Computed values

| crystal | space group | case | functional | result |
|---|---|---|---|---|
| W₂Mo₂Ir₃Pt | Pmm2, orthorhombic | - | GGA-PBEsol | density of states within about 0.4 eV of the Fermi level 0.564 states/eV per atom |
| RhPtCuAl | F-43m, cubic | Mn substituting for Cu (Mn(Cu)), 1 in 8 | GGA-PBEsol | density of states within about 0.4 eV of the Fermi level 0.388 states/eV per atom; spin polarisation near the Fermi level 4.94 %; net spin moment of the cell 4.575 μB; largest spin moment on one atom 3.644 μB |
| Ca₂Rh₆B | Fm-3m, cubic | neutral Rh monovacancy (V(Rh)), 36-atom cell | r²SCAN | density of states within about 0.4 eV of the Fermi level 0.761 states/eV per atom |
| Co₈PdS₈ | I4/mmm, tetragonal | - | DFT-LDA | density of states within about 0.4 eV of the Fermi level 0.491 states/eV per atom |